Computed values

We ran r2SCAN+rVV10 on monoclinic (P21/c) Hf0.5Zr0.5O2 with Lu on 6.25% of the cation sites and Ta on 6.25% of the cation sites (stress-free, one quasi-random Hf14Zr14Lu2Ta2O64 cell) and found that its ECN of Ta is 6.6, its mean interatomic distance from Ta to its bonded neighbors is 2.045 Å, its ECN of O is 3.4 and its mean interatomic distance from O to its bonded neighbors is 2.131 Å.